First-principles data

compound  case  functional  remark  result
a-SiO₂ with a surface OH coverage of 4.1 per nm²  reaction O-H* + Mo(MeCp)(CO)2(NO) → O-Mo(CO)2(NO)* + MeCpH (Mo(MeCp)(CO)2(NO) = dicarbonyl(methylcyclopentadienyl)(nitrosyl)molybdenum) at a full inhibitor layer of (dimethylamino)trimethylsilane (bound by SiMe3(NMe2) + H* → SiC3H9* + C2H7N; 2.8 per nm²), less one molecule per cell,, lateral cell area 1.45 nm², under 10 Pa of gas  transition-state theory on HSE06-D3(BJ)//r²SCAN+rVV10  not checked against measurements; from a constrained structure, not a true saddle; one patch of a glass that a learned potential made; the slab has a lower form; with estimated vibrations  Arrhenius E_a of the reaction from the adsorbed state at 250 °C 1.33 eV; base-10 logarithm of the unimolecular rate constant from the adsorbed state in s⁻¹ at 250 °C 0.0; decadic logarithm of the reaction probability per incident molecule at 250 °C -11.3
bare W(110)  reaction [C6H5N]H* + MoO2(acac)2 → [C6H5N]MoO2(acac)* + Hacac (MoO2(acac)2 = bis(acetylacetonato)dioxomolybdenum) at a full inhibitor layer of aniline (bound by aniline → C6H6N* + ½ H2; 2.7 per nm²), 1.48 nm² cell, gas at 10 Pa  transition-state theory on optB88-vdW//r²SCAN+rVV10  not checked against measurements; from a constrained structure, not a true saddle; with estimated vibrations  log₁₀ of the net reaction rate per surface site (s⁻¹) at 150 °C, side reactions ignored -6.0; log₁₀ of the net reaction rate per surface site (s⁻¹) at 250 °C, side reactions ignored -2.4; log₁₀ of the net reaction rate per surface site (s⁻¹) at 350 °C, side reactions ignored 0.1
amorphous WO3 with 4.1 OH per nm² (a model of tungsten's native oxide)  H2O adsorbed on a full inhibitor layer of trimethoxy(propyl)silane (bound by Si(nPr)(OMe)3 + H* → SiC5H13O2* + CH4O; 2.0 per nm²), 1.46 nm² cell  rev-vdW-DF2//r²SCAN+rVV10  r2SCAN+rVV10 missed its lab check on layers' densities and losses; one patch of a glass that a learned potential made  E_ads of the molecule (negative = bound) -0.30 eV
Si(100)-(2×1) with one Si–NH₂ and one Si–H per dimer and all Si–NH₂ sites along the same edge of the row  methoxo(methyl)bis(methylcyclopentadienyl)hafnium adsorbed, A = 1.18 nm² per cell  transition-state theory on rev-vdW-DF2//r²SCAN+rVV10  not checked against measurements; crowded by its periodic images  lg(k_des/s⁻¹), molecular desorption, T = 150 °C 11.7
amorphous MoO3 with 4.1 OH per nm² (a model of molybdenum's native oxide)  reaction [C2H5O]* + Ru(EtCp)2 → EtCp* + [C2H5O]Ru(EtCp) (Ru(EtCp)2 = bis(ethylcyclopentadienyl)ruthenium) at a full inhibitor layer of ethanol (bound by EtOH + OH* → C2H5O* + H2O; 3.4 per nm²), less one molecule per cell,, 1.46 nm² cell, gas at 10 Pa  transition-state theory on r²SCAN+rVV10  not checked against measurements; no saddle was found; one patch of a glass that a learned potential made; the adsorbed precursor is ionized, so this holds only at about one per cell; the products lie above the transition state; with estimated vibrations  log₁₀ of the net reaction rate per surface site (s⁻¹) at 150 °C, side reactions ignored -23.8; log₁₀ of the net reaction rate per surface site (s⁻¹) at 250 °C, side reactions ignored -18.5; log₁₀ of the net reaction rate per surface site (s⁻¹) at 350 °C, side reactions ignored -15.0
bare Cu(111) slab  reaction Ru(dmpd)2 → C14H21Ru* + H* (by C-H scission; Ru(dmpd)2 = bis(2,4-dimethylpentadienyl)ruthenium), A = 1.48 nm² per cell  rev-vdW-DF2//r²SCAN+rVV10  not checked against measurements  ΔE_rxn (separated reactants → adsorbed products) -0.13 eV
TiN(111) terminated by a full O overlayer where the next N plane would sit, with one H per three O  reaction O-H* + Ru(C6H6)(chd) → O-Ru(C6H6)(chd·H)* (Ru(C6H6)(chd) = (benzene)(1,3-cyclohexadiene)ruthenium), A = 0.93 nm² per cell  r²SCAN+rVV10  this method missed its lab check on barriers; a lower path may exist; the saddle may be that of another motion  activation energy from the adsorbed state 1.60 eV; saddle-point energy relative to the isolated reactants 0.64 eV
disordered RuO2 layer on Ru(0001), with 3.8 OH per nm² (a model of ruthenium's native oxide)  tetrakis(dimethylamido)hafnium adsorbed on a full inhibitor layer of pyridine (bound by pyridine → pyridine*; 1.9 per nm²), less one molecule per cell,, 1.57 nm² cell, gas at 10 Pa  transition-state theory on r²SCAN+rVV10  not checked against measurements; one patch of a glass that a learned potential made; with estimated vibrations  base-10 logarithm of the equilibrium fractional coverage of the intact adsorbate at 250 °C, without reactions -0.1
bare Ru(0001) slab  reaction [C2F3O2]* + HfCl4 → Cl* + [C2F3O2]HfCl3* at a full inhibitor layer of CF3COOH (bound by CF3COOH → C2O2F3* + ½ H2; 6.3 per nm²), A = 1.57 nm² per cell  optB88-vdW//r²SCAN+rVV10  not checked against measurements; from a constrained structure, not a true saddle; the top may be a constrained point on the way into the layer  saddle-point energy relative to the isolated reactants 1.91 eV
amorphous Al2O3 with 7.2 OH per nm²  reaction O-H* + RuO4 → O-RuO3(OH)*, 1.11 nm² cell, gas at 10 Pa  transition-state theory on rev-vdW-DF2//r²SCAN+rVV10  this method missed its lab check on sticking probabilities; one patch of a glass that a learned potential made; the slab has a lower form  decadic logarithm of the reverse reaction rate constant, k in s⁻¹, at 250 °C 5.0
hydroxylated m-ZrO₂(1̄11) with 4.5 × 10¹⁴ bridging OH/cm²  reaction O-H* + MoO2(acac)2 → O-MoO2(acac)* + Hacac (MoO2(acac)2 = bis(acetylacetonato)dioxomolybdenum), A = 1.33 nm² per cell  ωB97M-V//r²SCAN+rVV10  r2SCAN+rVV10 missed its lab check on barriers  saddle-point energy relative to the isolated reactants -1.11 eV
uncovered cubic TaN(100) in a distorted form  (cyclopentadienyl)trimethoxohafnium adsorbed, A = 1.54 nm² per cell  rev-vdW-DF2//r²SCAN+rVV10  not checked against measurements; a structure isn't fully relaxed; its electronic state is in doubt; the ideal slab's distortion is peculiar to this cell  E_ads of the molecule (negative = bound) -3.92 eV
clean Ru(0001) versus OH/NH-terminated β-Si₃N₄(0001) (6.0 and 6.0 nm⁻², respectively)  initial uptake of tris(acetylacetonato)ruthenium with no inhibitor, under 10 Pa of precursor  transition-state theory on optB88-vdW//r²SCAN+rVV10 (no better than guessing on published processes)  r2SCAN+rVV10 missed its lab check on sticking probabilities; first steps on ideal surfaces, not a film's selectivity; the slab has a lower form; this approach missed its lab check on selectivity; uptake on Ru(0001) may be too high; uptake on hydroxylated Si3N4 may be too high  decimal log of the ratio of uptake rates on Ru(0001) and on OH-terminated Si₃N₄ at 150 °C 7.0; decimal log of the ratio of uptake rates on Ru(0001) and on OH-terminated Si₃N₄ at 250 °C 7.2; decimal log of the ratio of uptake rates on Ru(0001) and on OH-terminated Si₃N₄ at 350 °C 7.3
amorphous HfO2 with 6.7 OH per nm²  reaction O-H* + HfCp(OMe)3 → O-Hf(C5H5)(OMe)2* + MeOH (HfCp(OMe)3 = (cyclopentadienyl)trimethoxohafnium) at a full inhibitor layer of aniline (bound by aniline + OH* → C6H6N* + H2O; 4.2 per nm²), less one molecule per cell,, 1.19 nm² cell  ωB97M-V//r²SCAN+rVV10  not checked against measurements; one patch of a glass that a learned potential made  ΔE_rxn (separated reactants → adsorbed products) -1.96 eV; reaction energy from the separated reactants to the separated products -1.19 eV
bare TiSi₂ (C54) (001)  reaction HfCp(OMe)3 → Hf(OMe)3* + C5H5* (HfCp(OMe)3 = (cyclopentadienyl)trimethoxohafnium), lateral cell area 1.57 nm², under 10 Pa of gas  transition-state theory on rev-vdW-DF2//r²SCAN+rVV10  this method missed its lab check on sticking probabilities; a higher saddle may lie on the way; other bonds change too; the product can fall back, so it assumes a further step that takes 1 s; the saddle may be that of another motion; the slab has a lower form; with estimated vibrations  log₁₀ of the net reaction rate per surface site (s⁻¹) at 150 °C, side reactions ignored -0.8; log₁₀ of the net reaction rate per surface site (s⁻¹) at 250 °C, side reactions ignored -0.5; log₁₀ of the net reaction rate per surface site (s⁻¹) at 350 °C, side reactions ignored -0.3; log₁₀ of the net reaction rate per surface site (s⁻¹) at 450 °C, side reactions ignored -0.1
bare Mo(110) slab  reaction Mo(CO)6 → Mo(CO)5* + CO* at a full inhibitor layer of hexanethiol (bound by HexSH → C6H13S* + ½ H2; 5.9 per nm²), lateral cell area 1.54 nm², under 10 Pa of gas  transition-state theory on r²SCAN+rVV10  not checked against measurements; a structure isn't fully relaxed; from a constrained structure, not a true saddle; the inhibitors move aside, over an unknown barrier; the top may be a constrained point on the way into the layer; with estimated vibrations  Arrhenius E_a of the reaction from the adsorbed state at 250 °C 4.97 eV; base-10 logarithm of the unimolecular rate constant from the adsorbed state in s⁻¹ at 250 °C -35.8; decadic logarithm of the reaction probability per incident molecule at 250 °C -49.6
(0001) surface of β-Si₃N₄ bearing 6.0 chlorine atoms and 6.0 NH groups per square nanometer  reaction Cl* + HfCp(NMe2)3 → NMe2* + Hf(C5H5)Cl(NMe2)2 (HfCp(NMe2)3 = (cyclopentadienyl)tris(dimethylamido)hafnium), A = 1.50 nm² per cell  r²SCAN+rVV10  -  q_Bader of the reacting Si atom at the transition state 3.05 e; q_Bader of the reacting Cl atom at the transition state -0.75 e; q_Bader of the reacting Hf atom at the transition state 2.35 e; q_Bader of the reacting N atom at the transition state -1.24 e
buckled-dimer p(2×2) phase of the clean (100) face of germanium  reaction Si3H8 → Si2H5* + SiH3*, A = 1.28 nm² per cell  optB88-vdW//r²SCAN+rVV10  not checked against measurements  ΔE_rxn (separated reactants → adsorbed products) -1.88 eV
bare Pt(111)  reaction C4H7O* → C4H6O + H* at a full inhibitor layer of butanal (bound by butanal → C4H7O* + ½ H2; 5.4 per nm²), 1.67 nm² cell  rev-vdW-DF2//r²SCAN+rVV10  r2SCAN+rVV10 missed its lab check on layers' densities and losses; other bonds change too; the reference surface relaxed to a lower form  reaction energy including product desorption 1.92 eV; by-product desorption energy 1.54 eV
4H-SiC(0001) with 1 ML of H (one atop each surface Si)  reaction RuO4 → RuO3(H)* + O(H)* (in which its Ru-O bond parts, with what it took from the surface in brackets), lateral cell area 0.98 nm², under 10 Pa of gas  transition-state theory on HSE06-D3(BJ)//r²SCAN+rVV10  r2SCAN+rVV10 missed its lab check on sticking probabilities; a structure isn't fully relaxed; on the hexagonally stacked one of this polytype's two terraces  log₁₀ of the net reaction rate per surface site (s⁻¹) at 150 °C, side reactions ignored -9.4; log₁₀ of the net reaction rate per surface site (s⁻¹) at 250 °C, side reactions ignored -5.3; log₁₀ of the net reaction rate per surface site (s⁻¹) at 350 °C, side reactions ignored -2.5; log₁₀ of the net reaction rate per surface site (s⁻¹) at 450 °C, side reactions ignored -0.5
hydroxylated hexagonal La₂O₃(0001) slab with a surface OH concentration of 10.0 nm⁻²  reaction O-H* + RuO4 → O-RuO3(OH)*, A = 1.20 nm² per cell  r²SCAN+rVV10  this method missed its lab check on barriers; the slab has a lower form; the surface has many forms, and lower ones may exist  saddle-point energy relative to the isolated reactants -0.52 eV
clean NiSi(010) (Pnma setting, b the shortest axis)  reaction Hf(NMe2)4 → C8H23HfN4* + H* (by C-H scission; Hf(NMe2)4 = tetrakis(dimethylamido)hafnium) at a full inhibitor layer of butanethiol (bound by BuSH → C4H9S* + H*; 4.4 per nm²), lateral cell area 1.13 nm², under 10 Pa of gas  transition-state theory on optB88-vdW//r²SCAN+rVV10  not checked against measurements; the slab has a lower form; with estimated vibrations  decadic logarithm of the reaction probability per incident molecule at 250 °C -27.8
a-WO₃ (4.1 OH/nm², model of W native oxide) vs. a-SiO₂ (4.1 OH/nm²)  initial uptake of dicarbonyl(methylcyclopentadienyl)(nitrosyl)molybdenum with no inhibitor, under 10 Pa of precursor  transition-state theory on HSE06-D3(BJ)//r²SCAN+rVV10 (no better than guessing on published processes)  r2SCAN+rVV10 missed its lab check on sticking probabilities; first steps on ideal surfaces, not a film's selectivity; one patch of a glass that a learned potential made; the slab has a lower form; this approach missed its lab check on selectivity; uptake on oxidised W may be too low  orders of magnitude in uptake-rate ratio, oxidized W over SiO₂, at 150 °C 8.1; orders of magnitude in uptake-rate ratio, oxidized W over SiO₂, at 250 °C 6.5; orders of magnitude in uptake-rate ratio, oxidized W over SiO₂, at 350 °C 5.4
bare WC(0001), W termination  reaction [C6H5N]H* + Hf(NMe2)4 → [C6H5N]Hf(NMe2)3* + HNMe2 (Hf(NMe2)4 = tetrakis(dimethylamido)hafnium) at a full inhibitor layer of aniline (bound by aniline → C6H6N* + ½ H2; 3.4 per nm²), lateral cell area 0.88 nm², under 10 Pa of gas  transition-state theory on rev-vdW-DF2//r²SCAN+rVV10  not checked against measurements; the layer has a lower form; with estimated vibrations  decadic logarithm of the reverse reaction rate constant, k in s⁻¹, at 250 °C 4.3; activation energy from the local Arrhenius slope for gaseous product desorption at 250 °C 0.88 eV; log10[k_des(product) (s⁻¹)] at 250 °C 10.0; decadic logarithm of the reaction probability per incident molecule at 250 °C -5.2
wurtzite CoO(0001) with 5.7 bridging OH per nm² (a model of native cobalt oxide)  MoO2Cl2 adsorbed on a full inhibitor layer of butanethiol (bound by BuSH + OH* → C4H9S* + H2O; 5.7 per nm²), A = 1.40 nm² per cell  r²SCAN+rVV10  not checked against measurements  E_ads of the molecule (negative = bound) -0.35 eV